Relaxed structures from a DFT study of interstitial Be at the Ga core of the 30° Shockley partial in GaAs (F-43m)

They can include metastable forms and reference structures, such as a clean host or a free molecule. Learned potentials proposed many of the starting structures, and made any amorphous part.

The defect in the perfect supercell (As288BeGa288, net moment 2 μB), relaxed in r2SCAN:
577
Lattice="20.8284 -19.6372 0 20.8284 19.6372 0 0 0 16.0337" pbc="T T T"
As 20.825 -17.188 -0.001
Ga 23.141 -16.369 0
As 16.199 -13.912 0.001
As 23.141 -13.914 0.001
Ga 18.514 -13.093 0.001
Ga 25.456 -13.096 0.001
As 11.569 -10.636 0.003
As 18.513 -10.64 0.001
As 25.455 -10.642 0.001
Ga 13.884 -9.82 0.002
Ga 20.827 -9.822 0.001
Ga 27.769 -9.824 0.001
As 13.885 -7.366 0.001
As 20.826 -7.368 0.002
As 27.769 -7.369 0.002
Ga 30.082 -6.55 0.004
Ga 9.256 -6.547 0.001
Ga 16.199 -6.549 0.001
Ga 23.14 -6.55 0.002
As 9.257 -4.093 0
As 16.198 -4.095 0.001
As 23.137 -4.096 0.003
As 30.062 -4.095 0.018
As 37.038 -4.103 0.023
Ga 4.631 -3.275 0
Ga 11.571 -3.276 0.001
Ga 18.512 -3.277 0.002
Ga 25.449 -3.276 0.006
As 4.629 -0.821 -0.001
As 11.571 -0.822 0.001
As 18.512 -0.823 0.002
As 25.443 -0.821 0.009
As 32.388 -0.814 0.017
Ga 6.943 -0.003 0
Ga 13.884 -0.004 0.001
Ga 20.826 -0.005 0.003
Ga 27.753 -0.001 0.02
As 20.827 2.45 0.002
As 6.942 2.452 0
As 13.885 2.451 0.001
As 27.766 2.454 0.009
As 34.706 2.472 0.018
Ga 9.257 3.27 0.001
Ga 16.199 3.268 0.001
Ga 23.141 3.269 0.004
Ga 30.076 3.285 0.02
Ga 37.027 3.272 0.004
As 9.257 5.724 0
As 16.199 5.722 0
As 23.142 5.723 0.003
As 30.08 5.736 0.009
Ga 11.571 6.543 0
Ga 18.514 6.538 0.001
Ga 25.455 6.543 0.004
Ga 32.395 6.549 0.006
As 11.572 8.999 -0.001
As 18.516 8.992 0.001
As 25.457 8.997 0.002
Ga 13.887 9.814 0
Ga 20.829 9.813 0.001
Ga 27.77 9.817 0.002
As 20.831 12.267 0
As 27.771 12.271 0.001
Ga 16.206 13.075 0.002
Ga 23.145 13.087 0
As 23.146 15.542 0
Ga 18.527 16.358 0.002
Ga 20.829 19.632 0
Ga 32.365 -3.266 0.053
Ga 34.691 0.024 0.053
Ga 19.671 -16.368 2.004
As 19.67 -13.914 2.005
As 26.614 -13.913 2.005
Ga 15.041 -13.092 2.006
Ga 21.984 -13.096 2.005
As 15.042 -10.639 2.006
As 21.984 -10.641 2.005
As 28.928 -10.641 2.005
Ga 10.412 -9.818 2.007
Ga 17.356 -9.821 2.006
Ga 24.298 -9.823 2.005
As 10.413 -7.364 2.006
As 17.355 -7.367 2.006
As 24.297 -7.369 2.006
As 31.241 -7.368 2.006
Ga 26.61 -6.55 2.006
Ga 33.555 -6.552 2.004
Ga 12.728 -6.548 2.005
Ga 19.669 -6.55 2.006
As 5.787 -4.093 2.003
As 12.728 -4.094 2.005
As 19.667 -4.096 2.006
As 26.601 -4.095 2.013
As 33.554 -4.097 2.023
Ga 8.101 -3.275 2.005
Ga 15.042 -3.276 2.005
Ga 21.98 -3.277 2.007
Ga 28.908 -3.271 2.019
Ga 35.862 -3.271 2.018
As 1.161 -0.822 2.003
As 8.101 -0.821 2.004
As 15.041 -0.822 2.005
As 21.979 -0.823 2.009
As 28.917 -0.818 2.019
As 35.871 -0.82 2.023
Ga 3.475 -0.003 2.005
Ga 10.414 -0.003 2.005
Ga 17.355 -0.005 2.005
Ga 24.29 -0.003 2.014
Ga 31.231 0.004 2.017
Ga 38.186 -0.002 2.003
As 17.356 2.449 2.005
As 3.471 2.451 2.004
As 10.414 2.451 2.005
As 24.296 2.451 2.01
As 31.234 2.459 2.018
As 38.184 2.451 2.005
Ga 5.785 3.27 2.004
Ga 12.728 3.269 2.005
Ga 19.67 3.267 2.006
Ga 26.609 3.272 2.012
Ga 33.544 3.285 2.019
As 12.728 5.723 2.004
As 19.671 5.721 2.005
As 26.611 5.726 2.009
As 33.552 5.736 2.012
Ga 8.1 6.542 2.005
Ga 15.043 6.538 2.006
Ga 21.985 6.541 2.006
Ga 28.924 6.55 2.013
As 15.045 8.992 2.004
As 21.986 8.995 2.005
As 28.926 9.002 2.008
Ga 10.414 9.813 2.004
Ga 17.359 9.809 2.005
Ga 24.3 9.815 2.006
As 17.36 12.264 2.005
As 24.301 12.269 2.004
Ga 19.674 13.085 2.004
Ga 26.614 13.09 2.005
As 19.677 15.54 2.005
Ga 21.991 16.361 2.004
As 20.829 -17.186 4.008
Ga 23.143 -16.367 4.008
As 16.198 -13.913 4.01
As 23.142 -13.913 4.009
Ga 18.513 -13.095 4.009
Ga 25.457 -13.095 4.009
As 11.568 -10.634 4.013
As 18.512 -10.641 4.01
As 25.456 -10.64 4.009
Ga 13.884 -9.82 4.01
Ga 20.827 -9.823 4.01
Ga 27.77 -9.822 4.01
As 13.884 -7.366 4.01
As 20.826 -7.369 4.01
As 27.769 -7.368 4.01
Ga 23.14 -6.55 4.01
Ga 9.257 -6.546 4.01
Ga 16.198 -6.549 4.01
Ga 30.082 -6.548 4.01
As 9.258 -4.093 4.009
As 16.197 -4.095 4.01
As 23.135 -4.096 4.013
As 30.081 -4.093 4.013
As 37.031 -4.098 4.009
Ga 4.632 -3.276 4.008
Ga 11.572 -3.275 4.009
Ga 18.511 -3.277 4.01
Ga 25.446 -3.275 4.015
Ga 32.395 -3.271 4.018
As 4.633 -0.822 4.008
As 11.571 -0.821 4.009
As 18.509 -0.824 4.01
As 25.449 -0.821 4.017
As 32.393 -0.818 4.017
As 39.347 -0.822 4.003
Ga 0.004 -0.003 4.006
Ga 6.946 -0.003 4.009
Ga 13.885 -0.004 4.009
Ga 20.822 -0.005 4.012
Ga 27.761 0 4.02
Ga 34.706 -0.002 4.018
As 20.826 2.449 4.011
As 6.943 2.451 4.009
As 13.885 2.45 4.009
As 27.766 2.454 4.017
As 34.71 2.453 4.013
Ga 9.257 3.269 4.009
Ga 16.2 3.265 4.01
Ga 23.14 3.269 4.013
Ga 30.078 3.276 4.02
Ga 37.025 3.271 4.009
As 9.257 5.723 4.009
As 16.202 5.718 4.008
As 23.141 5.723 4.011
As 30.081 5.73 4.016
Ga 11.571 6.541 4.009
Ga 18.515 6.538 4.009
Ga 25.454 6.543 4.013
Ga 32.393 6.551 4.015
As 11.571 8.995 4.008
As 18.516 8.992 4.008
As 25.457 8.997 4.01
Ga 13.887 9.81 4.007
Ga 20.83 9.812 4.009
Ga 27.769 9.821 4.012
As 13.887 12.265 4.003
As 20.832 12.267 4.007
As 27.771 12.274 4.009
Ga 16.201 13.085 4.006
Ga 23.145 13.087 4.008
As 23.146 15.542 4.007
Ga 18.517 16.36 4.006
Ga 19.672 -16.367 6.012
As 19.671 -13.913 6.013
As 26.614 -13.913 6.013
Ga 15.04 -13.093 6.013
Ga 21.985 -13.095 6.013
As 15.041 -10.639 6.014
As 21.984 -10.641 6.014
As 28.928 -10.641 6.013
Ga 10.411 -9.816 6.016
Ga 17.355 -9.822 6.014
Ga 24.299 -9.822 6.013
As 10.412 -7.364 6.015
As 17.355 -7.368 6.014
As 24.297 -7.368 6.014
As 31.241 -7.369 6.011
Ga 33.557 -6.555 6.007
Ga 12.727 -6.548 6.014
Ga 19.668 -6.55 6.014
Ga 26.611 -6.549 6.014
As 5.789 -4.094 6.012
As 12.727 -4.094 6.014
As 19.666 -4.096 6.015
As 26.608 -4.095 6.016
As 33.562 -4.1 6.006
Ga 8.102 -3.275 6.013
Ga 15.041 -3.276 6.014
Ga 21.979 -3.277 6.016
Ga 28.92 -3.275 6.015
Ga 35.876 -3.281 6.015
As 1.165 -0.823 6.008
As 8.103 -0.821 6.013
As 15.041 -0.822 6.014
As 21.979 -0.823 6.016
As 28.924 -0.821 6.022
As 35.877 -0.825 6.006
Ga 3.477 -0.003 6.01
Ga 10.416 -0.003 6.014
Ga 17.354 -0.006 6.016
Ga 24.291 -0.003 6.019
Ga 31.236 0 6.018
Ga 38.19 -0.002 6.007
As 17.356 2.447 6.014
As 3.472 2.451 6.012
As 10.414 2.451 6.013
As 24.296 2.451 6.018
As 31.239 2.454 6.021
As 38.186 2.452 6.011
Ga 5.786 3.27 6.013
Ga 12.728 3.268 6.013
Ga 19.67 3.266 6.015
Ga 26.61 3.271 6.021
Ga 33.552 3.275 6.015
As 12.729 5.722 6.012
As 19.672 5.72 6.013
As 26.611 5.725 6.018
As 33.553 5.729 6.016
Ga 8.1 6.541 6.013
Ga 15.044 6.535 6.011
Ga 21.985 6.54 6.015
Ga 28.924 6.549 6.019
As 15.046 8.989 6.008
As 21.987 8.994 6.012
As 28.926 9.002 6.015
Ga 10.414 9.813 6.012
Ga 17.358 9.811 6.011
Ga 24.3 9.815 6.014
As 17.36 12.266 6.009
As 24.303 12.269 6.012
Ga 19.674 13.085 6.009
Ga 26.615 13.09 6.014
As 19.675 15.54 6.008
Ga 21.989 16.36 6.011
As 20.83 -17.186 8.015
Ga 23.144 -16.367 8.017
As 16.199 -13.911 8.017
As 23.143 -13.913 8.017
Ga 18.514 -13.094 8.017
Ga 25.457 -13.095 8.017
As 11.569 -10.636 8.019
As 18.513 -10.64 8.018
As 25.456 -10.641 8.018
Ga 13.883 -9.82 8.018
Ga 20.827 -9.822 8.018
Ga 27.77 -9.823 8.017
As 13.884 -7.366 8.018
As 20.826 -7.368 8.018
As 27.768 -7.369 8.018
Ga 30.082 -6.553 8.015
Ga 9.256 -6.547 8.019
Ga 16.198 -6.549 8.018
Ga 23.139 -6.55 8.018
As 9.257 -4.093 8.018
As 16.197 -4.095 8.018
As 23.138 -4.095 8.019
As 30.079 -4.097 8.017
As 37.027 -4.095 8.024
Ga 4.634 -3.275 8.015
Ga 11.571 -3.276 8.018
Ga 18.511 -3.277 8.02
Ga 25.45 -3.276 8.019
Ga 32.392 -3.285 7.993
As 4.632 -0.821 8.015
As 11.571 -0.822 8.018
As 18.511 -0.824 8.02
As 25.451 -0.822 8.021
As 32.41 -0.83 8.009
As 39.359 -0.826 8.002
Ga 0.012 -0.004 8.011
Ga 6.946 -0.003 8.017
Ga 13.884 -0.004 8.019
Ga 20.824 -0.005 8.02
Ga 27.766 -0.004 8.025
Ga 34.719 0.005 7.993
As 13.885 2.45 8.018
As 20.826 2.45 8.02
As 6.943 2.451 8.017
As 27.77 2.451 8.024
As 34.713 2.457 8.017
Ga 9.257 3.269 8.018
Ga 16.199 3.266 8.018
Ga 23.14 3.269 8.021
Ga 30.083 3.274 8.025
Ga 37.029 3.273 8.014
As 9.257 5.723 8.017
As 16.2 5.719 8.016
As 23.141 5.723 8.02
As 30.082 5.729 8.021
Ga 11.571 6.54 8.017
Ga 18.515 6.536 8.016
Ga 25.455 6.543 8.021
Ga 32.396 6.548 8.019
As 11.572 8.994 8.016
As 18.518 8.989 8.012
As 25.456 8.997 8.019
Ga 13.89 9.802 8.011
Ga 20.83 9.812 8.015
Ga 27.77 9.818 8.02
As 13.895 12.255 8.002
As 20.833 12.266 8.012
As 27.771 12.272 8.018
Ga 16.204 13.087 8.011
Ga 23.146 13.086 8.015
As 23.15 15.541 8.012
Ga 18.515 16.356 8.01
Ga 19.675 -16.365 10.02
As 19.671 -13.912 10.021
As 26.613 -13.914 10.022
Ga 15.042 -13.092 10.022
Ga 21.986 -13.094 10.021
As 15.042 -10.638 10.022
As 21.984 -10.64 10.022
As 28.926 -10.643 10.022
Ga 10.412 -9.82 10.024
Ga 17.356 -9.821 10.022
Ga 24.298 -9.823 10.022
As 10.413 -7.366 10.023
As 17.356 -7.367 10.022
As 24.297 -7.369 10.022
As 31.238 -7.373 10.019
Ga 26.61 -6.551 10.022
Ga 33.557 -6.579 9.998
Ga 12.727 -6.548 10.023
Ga 19.67 -6.549 10.023
As 5.787 -4.093 10.021
As 12.727 -4.094 10.022
As 19.669 -4.095 10.023
As 26.607 -4.096 10.023
As 33.564 -4.125 9.976
Ga 8.1 -3.275 10.022
Ga 15.041 -3.276 10.023
Ga 21.982 -3.277 10.024
Ga 28.916 -3.278 10.017
Ga 35.862 -3.271 10.039
As 1.164 -0.822 10.017
As 8.1 -0.821 10.022
As 15.041 -0.822 10.023
As 21.982 -0.822 10.024
As 28.926 -0.825 10.03
As 35.901 -0.82 9.976
Ga 3.477 -0.003 10.02
Ga 10.414 -0.003 10.022
Ga 17.355 -0.005 10.023
Ga 24.295 -0.003 10.025
Ga 31.241 -0.003 9.998
Ga 38.212 0.005 9.998
As 17.356 2.449 10.023
As 3.472 2.451 10.021
As 10.413 2.451 10.022
As 24.297 2.451 10.025
As 31.244 2.454 10.029
As 38.188 2.456 10.018
Ga 5.786 3.269 10.021
Ga 12.727 3.268 10.022
Ga 19.67 3.267 10.023
Ga 26.611 3.271 10.026
Ga 33.553 3.281 10.017
As 12.728 5.723 10.022
As 19.671 5.721 10.022
As 26.612 5.725 10.025
As 33.554 5.731 10.023
Ga 8.099 6.54 10.022
Ga 15.043 6.536 10.02
Ga 21.984 6.541 10.023
Ga 28.925 6.546 10.025
As 15.045 8.99 10.018
As 21.986 8.995 10.021
As 28.927 8.999 10.024
Ga 10.412 9.809 10.02
Ga 17.361 9.803 10.015
Ga 24.299 9.815 10.023
As 17.367 12.255 10.006
As 24.3 12.269 10.021
Ga 19.678 13.082 10.016
Ga 26.614 13.09 10.022
As 19.687 15.537 10.006
Ga 21.998 16.361 10.014
Ga 32.379 -3.337 11.942
Ga 34.763 0.037 11.942
As 20.827 -17.187 12.025
Ga 23.142 -16.368 12.026
As 16.2 -13.908 12.027
As 23.141 -13.914 12.026
Ga 18.516 -13.092 12.026
Ga 25.455 -13.096 12.026
As 11.57 -10.638 12.028
As 18.514 -10.639 12.027
As 25.455 -10.642 12.027
Ga 13.884 -9.821 12.027
Ga 20.828 -9.821 12.026
Ga 27.768 -9.826 12.026
As 13.884 -7.367 12.027
As 20.828 -7.367 12.027
As 27.765 -7.371 12.027
Ga 30.078 -6.56 12.023
Ga 9.256 -6.548 12.027
Ga 16.198 -6.549 12.027
Ga 23.141 -6.549 12.027
As 9.257 -4.094 12.026
As 16.198 -4.095 12.027
As 23.14 -4.095 12.028
As 30.057 -4.101 12.034
As 37.07 -4.125 11.993
Ga 4.631 -3.276 12.025
Ga 11.571 -3.276 12.026
Ga 18.512 -3.277 12.027
Ga 25.453 -3.275 12.029
As 4.63 -0.821 12.026
As 11.571 -0.822 12.026
As 18.511 -0.823 12.027
As 25.453 -0.822 12.029
As 39.352 -0.831 12.005
Ga 0.007 -0.003 12.022
Ga 6.943 -0.003 12.026
Ga 13.885 -0.004 12.027
Ga 20.825 -0.005 12.028
Ga 27.765 -0.001 12.032
As 20.827 2.45 12.028
As 6.942 2.451 12.026
As 13.885 2.451 12.026
As 27.768 2.452 12.031
As 34.71 2.481 12.033
Ga 9.257 3.269 12.026
Ga 16.199 3.267 12.027
Ga 23.141 3.269 12.029
Ga 30.08 3.273 12.032
Ga 37.035 3.28 12.023
As 9.256 5.724 12.026
As 16.2 5.721 12.026
As 23.141 5.723 12.028
As 30.083 5.727 12.028
Ga 11.571 6.541 12.026
Ga 18.514 6.539 12.026
Ga 25.455 6.543 12.029
Ga 32.396 6.545 12.029
As 11.571 8.997 12.026
As 18.515 8.993 12.024
As 25.456 8.997 12.027
Ga 13.887 9.807 12.022
Ga 20.829 9.812 12.025
Ga 27.77 9.818 12.027
As 13.897 12.262 12.006
As 20.831 12.267 12.024
As 27.77 12.272 12.026
Ga 16.22 13.058 12.012
Ga 23.145 13.088 12.025
As 23.146 15.542 12.024
Ga 18.548 16.351 12.012
As 32.391 -0.816 12.091
Be 34.07 -2.003 13.142
Ga 19.669 -16.366 14.029
As 19.671 -13.911 14.03
As 26.611 -13.915 14.03
Ga 15.042 -13.093 14.032
Ga 21.985 -13.093 14.031
As 15.042 -10.639 14.031
As 21.985 -10.639 14.031
As 28.926 -10.642 14.031
Ga 10.412 -9.82 14.032
Ga 17.356 -9.821 14.031
Ga 24.299 -9.821 14.031
As 10.413 -7.366 14.031
As 17.356 -7.367 14.031
As 24.298 -7.367 14.031
As 31.239 -7.365 14.028
Ga 33.566 -6.575 14.012
Ga 12.727 -6.548 14.031
Ga 19.67 -6.55 14.031
Ga 26.612 -6.549 14.033
As 5.787 -4.094 14.03
As 12.728 -4.094 14.03
As 19.669 -4.096 14.031
As 26.607 -4.095 14.034
Ga 8.1 -3.275 14.03
Ga 15.041 -3.276 14.031
Ga 21.982 -3.277 14.032
Ga 28.916 -3.269 14.049
Ga 35.955 -3.336 14.001
As 1.157 -0.823 14.029
As 8.1 -0.821 14.03
As 15.041 -0.822 14.031
As 21.982 -0.823 14.031
As 28.904 -0.817 14.047
Ga 3.471 -0.003 14.029
Ga 10.414 -0.003 14.031
Ga 17.355 -0.005 14.032
Ga 24.295 -0.003 14.034
Ga 38.212 -0.004 14.011
As 17.356 2.449 14.031
As 3.47 2.45 14.03
As 10.414 2.451 14.031
As 24.298 2.451 14.033
As 31.23 2.472 14.047
As 38.18 2.452 14.028
Ga 5.784 3.268 14.03
Ga 12.728 3.269 14.03
Ga 19.67 3.267 14.031
Ga 26.611 3.27 14.037
Ga 33.545 3.278 14.049
As 12.728 5.723 14.03
As 19.671 5.722 14.031
As 26.612 5.724 14.033
As 33.554 5.73 14.034
Ga 8.097 6.541 14.031
Ga 15.042 6.54 14.03
Ga 21.985 6.541 14.032
Ga 28.925 6.545 14.034
As 15.043 8.995 14.029
As 21.986 8.995 14.03
As 28.927 8.999 14.031
Ga 10.411 9.815 14.029
Ga 17.359 9.807 14.03
Ga 24.3 9.815 14.031
As 17.362 12.262 14.03
As 24.301 12.269 14.03
Ga 19.676 13.083 14.028
Ga 26.615 13.089 14.031
As 19.679 15.539 14.029
Ga 21.992 16.36 14.029
As 33.534 -4.052 14.068
As 35.822 -0.816 14.068
Ga 31.202 0.025 14.077
As 39.341 -0.827 16.032
As 13.889 12.271 16.032
